## tantalum tungsten molybdenum phosphide TaWMo<sub>3</sub>P<sub>5</sub> [P3m1, trigonal]
DFT-r2SCAN results
density of states within about 0.4 eV of the Fermi level: 0.374 states/eV per atom